First-principles data

With SevenNet-0 (machine-learned potential), we obtain for Ni3CoPd2Ir2Si4 (Fmm2) (C2 order) a total-energy difference E − E(ordered Fmm2) of -0.001 meV/atom.

Calculations on Ti5CrSn2O (titanium chromium tin oxide) (Cm) with LAK (remark: doubtful: it includes the strain energy of another functional's geometry) yield a formation enthalpy of -0.6 eV atom⁻¹.